Simulation summary

| Compound | System | Functional | Remark | E(0/-1) − EV, with EV of amorphous InGaZnO4 [eV] | E(0/-2) − EV, with EV of amorphous InGaZnO4 [eV] |
|---|---|---|---|---|---|
| vacant O site with 2 of the surrounding O atoms replaced by 2 N near the SiO2/InGaZnO4 interface (both amorphous, model 2) | at a depth of 0.4 Å in amorphous SiO2 from interface 1 | HSE06 | one site in one model; one charge is only metastable; includes a wider rearrangement of the stack; this method missed its lab check | 4.64 | 3.74 |